HSE06 with independent particles gives OSTh in P4/nmm (wavelength: 193) an optical absorption coefficient at 193 nm (HSE06 bands) of 109.01 per μm and an electronic dielectric constant ε∞ (HSE06, IPA) of 6.05.
HSE06 predicts that Ga2HgSe2Si2 in R-3m has a HSE06 conduction-band complexity factor of 4.9, a minimum eigenvalue of the electron effective mass tensor at the HSE06 level of 0.28 m_0, an effective mass m* of electrons along the axis of largest mass from the HSE06 hybrid functional of 0.32 m_0, a HSE06 minimum direct CB1–CB2 splitting near the CBM of 0.31 eV, an assured electron complexity factor (HSE06) of 1.8 and an assured electron density-of-states effective mass (HSE06) of 0.35 m_0.
r2SCAN predicts that AlBa2Ga5O12Sr2Te in C2 has a magnetic moment per atom of 0.00 μB/atom.
Boltzmann transport with scattering in proportion to the density of states (r2SCAN's bands fitted to HSE06's, with spin-orbit coupling) predicts that CdZn3Sb8 (cadmium zinc antimonide) in P21 (temperature: 600, bands: hse06, doping: 19) has a Seebeck coefficient at 600 K and an electron concentration of 10¹⁹ cm⁻³ (scattering rate proportional to the DOS) of -442 uV/K and a thermoelectric power for 10¹⁹ holes/cm³ at 600 K in the DOS scattering model of 246 uV/K.
r2SCAN gives intermetallic Mn3FeNi6 in Cm (remark: the magnetic order is undecided) a magnetic moment per atom of 0.00 μB/atom.
r2SCAN+rVV10 predicts that Ag3Ge2P6Si3 (110) in I-43m (remark: may be polar) has an E_surf of 1.19 J m⁻².
HSE06 predicts that intermetallic Cs3Bi7 in P212121 has a theoretical energy band gap of 0.47 eV.
the Bethe-Salpeter equation (on r2SCAN's bands, from G0W0's gap) gives YCl3 in R-3c (gap: G0W0) a theoretical energy of the lowest optically active exciton (with Eg from G0W0) of 6.53 eV.